| Compound | Space group | Case | Method | Remark | Result |
|---|---|---|---|---|---|
| Mn<sub>2</sub>Pd<sub>3</sub> | I4/mmm | face: (1 0 5) | RPBE | on (105) | RPBE potential of zero charge U<sub>PZC</sub> -0.32 V; C<sub>dl</sub> (RPBE) 20.2 μF/cm² |
| Ti<sub>2</sub>ZnAl | P4/mmm | - | DFT-PBEsol | - | shear modulus 61 GPa; Young's modulus 156 GPa |
| MgFe2O4 | Imma | (110) surface | r2SCAN+U+rVV10 | - | IP 5.38 eV |
| Sr(C<sub>3</sub>HO<sub>4</sub>N<sub>4</sub>)<sub>2</sub>·4H<sub>2</sub>O | C2/c | - | r2SCAN+rVV10 | - | crystal density 2.19 g/cm³; energy relative to competing phases 471 meV/atom; atomisation energy per atom 4.46 eV atom⁻¹ |